Calculated properties

C3 Mo1 Y3 (space group Cmcm) | MN15-L | density of states N(E) averaged over approximately E_F ± 0.4 eV 0.416 states/eV per atom
Ba2 Fe1 O6 Ti1 (space group Fm-3m), neutral missing Ti atom, 40-atom cell | r2SCAN+rVV10 | density of states N(E) averaged over approximately E_F ± 0.4 eV 0.385 states/eV per atom | near-E_F spin polarization -5.34 % | net magnetic moment of the simulation cell (spin only) 12.21 μ_B | largest local spin magnetic moment μ_spin 2.537 μ_B
filled skutterudite SrPt4Ge12, Au dopant on a Pt site, 12.5% Au | BEEF-vdW | density of states N(E) averaged over approximately E_F ± 0.4 eV 0.494 states/eV per atom
r-TiAl2 | r2SCAN | density of states N(E) averaged over approximately E_F ± 0.4 eV 0.412 states/eV per atom
Ti2Ta4Nb (space group P-1), neutral Ta-on-Ti antisite, 35-atom cell | r2SCAN | density of states N(E) averaged over approximately E_F ± 0.4 eV 1.321 states/eV per atom
Cu1 Ni1 Ti4 (space group P4/mmm) | HSE06 | density of states N(E) averaged over approximately E_F ± 0.4 eV 0.495 states/eV per atom
C1 La1 Ni2 Sb1 (space group Cmcm) | PBEsol | density of states N(E) averaged over approximately E_F ± 0.4 eV 0.748 states/eV per atom | isotropic shear modulus μ (Hill approximation) 49.56 GPa | aggregate Young's modulus Y (VRH) 130.1 GPa | max. Γ phonon freq. (computed cell) 877.9 cm^-1 | ν (Hill average) 0.312 | longitudinal sound velocity v_l (polycrystalline) 4.795 km/s
Ti3Ta2NbRu6 (space group P4mm), neutral Ta vacancy (next to 8 Ru, 4 Ta and 2 Ti), 24-atom cell | LAK | density of states N(E) averaged over approximately E_F ± 0.4 eV 0.319 states/eV per atom
Os2 Si2 U1 (space group Fmmm), Sb dopant on a Si site, 1 in 16 | rVV10 | density of states N(E) averaged over approximately E_F ± 0.4 eV 0.897 states/eV per atom | net magnetic moment of the simulation cell (spin only) 0.025 μ_B | largest local spin magnetic moment μ_spin 1.726 μ_B
In2PSb (space group P-1) | r2SCAN+D4+SOC | density of states N(E) averaged over approximately E_F ± 0.4 eV 0.288 states/eV per atom
In1 S1 Ti2 (space group R-3m) | r2SCAN | density of states N(E) averaged over approximately E_F ± 0.4 eV 0.801 states/eV per atom
La3 Pt8 Y1 (space group Cm), Cu dopant on a Pt site (site 1 of 4), 1 in 24 | r2SCAN+rVV10 | density of states N(E) averaged over approximately E_F ± 0.4 eV 0.465 states/eV per atom
Al4Hf2ZrC6 (space group R-3m), neutral Zr-on-Hf antisite, 52-atom cell | HISS (remark: doubtful) | density of states N(E) averaged over approximately E_F ± 0.4 eV 0.088 states/eV per atom
Sr1 Y3 Zn4 (space group P4/mmm), La dopant on a Sr site, 1 in 4 | r2SCAN | density of states N(E) averaged over approximately E_F ± 0.4 eV 0.743 states/eV per atom
Ag2 Al9 Ti1 (space group P4/mmm), neutral missing Ag atom, 48-atom cell | HISS | density of states N(E) averaged over approximately E_F ± 0.4 eV 0.319 states/eV per atom
Mg1 Pt4 Sc1 Si2 (space group Amm2), neutral missing Si atom (6-fold site), 24-atom cell | r2SCAN+D3(BJ)-ATM | density of states N(E) averaged over approximately E_F ± 0.4 eV 0.366 states/eV per atom